r²SCAN+rVV10//rev-vdW-DF2 run on the reaction Mo(acac)3(g) + 9/2 N2H4(g) → Mo(s) + 9 HCN(g) + 6 CO(g) + 15 H2(g), acac: acetylacetonate (remark: this method missed its lab check, putting depositions too far uphill) finished: electronic reaction energy = 24.32 eV, reaction free energy with each gas at 1 bar (200 °C) = 3.53 eV, reaction free energy with each gas at 1 bar (300 °C) = 0.09 eV, reaction free energy with each gas at 1 bar (400 °C) = -3.39 eV
RPBE//rev-vdW-DF2 run on reaction 4/3 AlH3(N(CH3)3)(g) + RuCl4(g) → Ru(s) + 4/3 AlCl3(g) + 4/3 N(CH3)3(g) + 2 H2(g) (remark: this method missed its lab check, putting depositions too far uphill) finished: electronic reaction energy = -5.85 eV, reaction free energy with each gas at 1 bar (200 °C) = -7.24 eV, reaction free energy with each gas at 1 bar (300 °C) = -7.51 eV, reaction free energy with each gas at 1 bar (400 °C) = -7.78 eV
RPBE//rev-vdW-DF2 run on reaction IrCp(CO)2(g) + 23/2 N2O(g) → Ir(s) + 5 CO2(g) + 2 CO(g) + H2(g) + 23/2 N2(g) + 3/2 H2O(g) (remark: this method missed its lab check, putting depositions too far uphill) finished: electronic reaction energy = -26.85 eV, reaction free energy with each gas at 1 bar (200 °C) = -33.49 eV, reaction free energy with each gas at 1 bar (300 °C) = -34.71 eV, reaction free energy with each gas at 1 bar (400 °C) = -35.95 eV
RPBE//rev-vdW-DF2 run on conversion of gaseous RhH(PF3)4 + 1/3 CH3CH2I into solid rhodium and the gaseous by-products 4 PF3 + 1/6 I2 + 2/3 CH4 (remark: this method missed its lab check, putting depositions too far uphill) finished: electronic reaction energy = 1.07 eV, reaction free energy with each gas at 1 bar (200 °C) = -1.69 eV, reaction free energy with each gas at 1 bar (300 °C) = -2.22 eV, reaction free energy with each gas at 1 bar (400 °C) = -2.73 eV